Q: What does PBEsol give for Fe1 Ga1 Mn1 (I4mm, tetragonal)?
A: The minimum optical phonon frequency ω_min at the Γ point (imaginary modes negative) is 173.0 cm-1.

Task: estimate the MACE-MPA-0 (machine-learned potential) result for SrAg3Ga (I4mm) (remark: doubtful: it relaxed to a cell whose proportions differ from the given one's by over 8%).
Answer: minimum optical phonon frequency ω_min at the Γ point (imaginary modes negative) 39.62 cm-1

Q: What does PET-OMat-S (machine-learned potential) give for Cr1 Ge1 Zr1 (P-62m, hexagonal)?
A: The minimum optical phonon frequency ω_min at the Γ point (imaginary modes negative) is 122.4 cm-1.

Task: estimate the PET-OMAD-S+D3(BJ) (machine-learned potential) result for H3CdSI3 (P1).
Answer: minimum optical phonon frequency ω_min at the Γ point (imaginary modes negative) 31.40 cm-1

Q: What does PBEsol give for Co5 Cu1 Ga4 (P4/mmm, tetragonal)?
A: The minimum optical phonon frequency ω_min at the Γ point (imaginary modes negative) is 82.95 cm-1.

Task: estimate the Stillinger-Weber (force field) result for Cd3 Se1 Te4 Zn2 (Imm2, orthorhombic).
Answer: minimum optical phonon frequency ω_min at the Γ point (imaginary modes negative) 41.57 cm-1

Q: What does PBEsol give for Ga1 Hf3 N1 (Cmcm, orthorhombic)?
A: The minimum optical phonon frequency ω_min at the Γ point (imaginary modes negative) is 89.77 cm-1.

Q: What does SevenNet-0 (machine-learned potential) give for Ag2 F8 Pd1 Sn1 (P-1, triclinic) (remark: doubtful: it relaxed to a cell whose proportions differ from the given one's by over 8%)?
A: The minimum optical phonon frequency ω_min at the Γ point (imaginary modes negative) is 21.36 cm-1.

Task: estimate the PET-MAD-S 1.6 (machine-learned potential) result for Ge2 Sn2 Sr1 (P-3m1, trigonal).
Answer: minimum optical phonon frequency ω_min at the Γ point (imaginary modes negative) 66.19 cm-1

Task: estimate the PBEsol result for La1 S1 Se1 Tl1 (R3m, rhombohedral).
Answer: minimum optical phonon frequency ω_min at the Γ point (imaginary modes negative) 44.75 cm-1

Q: What does PBEsol give for Nb8Ir (Fmmm)?
A: The minimum optical phonon frequency ω_min at the Γ point (imaginary modes negative) is 116.1 cm-1.

Task: estimate the PBEsol result for ZrNb3C2N2 (P4/mmm).
Answer: minimum optical phonon frequency ω_min at the Γ point (imaginary modes negative) 135.4 cm-1

Task: estimate the PBEsol result for Hg1 S1 Se1 Zn1 (Pm, monoclinic).
Answer: minimum optical phonon frequency ω_min at the Γ point (imaginary modes negative) 18.35 cm-1

Task: estimate the PBEsol result for Mg2Pd3Zn (P4/mmm).
Answer: minimum optical phonon frequency ω_min at the Γ point (imaginary modes negative) 84.96 cm-1

Q: What does PBEsol give for O7 Ti2 V2 (P-1, triclinic)?
A: The minimum optical phonon frequency ω_min at the Γ point (imaginary modes negative) is 76.28 cm-1.

Task: estimate the PET-MAD-S 1.6 (machine-learned potential) result for As1 La2 Se1 (P4/mmm, tetragonal).
Answer: minimum optical phonon frequency ω_min at the Γ point (imaginary modes negative) 67.17 cm-1

Task: estimate the SevenNet-0 (machine-learned potential) result for Pd8 Ti2 V1 (C2/m, monoclinic) (remark: doubtful: it relaxed to a cell whose proportions differ from the given one's by over 8%).
Answer: minimum optical phonon frequency ω_min at the Γ point (imaginary modes negative) -54.02 cm-1

Q: What does rVV10 give for S3 Se1 Sn1 Ti1 (Pm, monoclinic)?
A: The minimum optical phonon frequency ω_min at the Γ point (imaginary modes negative) is -36.42 cm-1.

Task: estimate the PET-OMat-S (machine-learned potential) result for Ca3Sn (P63/m).
Answer: minimum optical phonon frequency ω_min at the Γ point (imaginary modes negative) 52.32 cm-1

Task: estimate the PBEsol result for S1 Se3 Te1 Zn5 (R3m, rhombohedral).
Answer: minimum optical phonon frequency ω_min at the Γ point (imaginary modes negative) 33.44 cm-1

Q: What does PBEsol give for Ag6 O6 Te1 (R-3, rhombohedral)?
A: The minimum optical phonon frequency ω_min at the Γ point (imaginary modes negative) is 50.98 cm-1.

Task: estimate the PET-OMat-S (machine-learned potential) result for PdCuZnAl (F-43m).
Answer: minimum optical phonon frequency ω_min at the Γ point (imaginary modes negative) 122.4 cm-1

Task: estimate the PBEsol result for Ba2 Cd1 P2 (Cmc2_1, orthorhombic).
Answer: minimum optical phonon frequency ω_min at the Γ point (imaginary modes negative) 60.45 cm-1

Task: estimate the rVV10 result for Al2 Ga1 Te3 (C2/m, monoclinic).
Answer: minimum optical phonon frequency ω_min at the Γ point (imaginary modes negative) 41.31 cm-1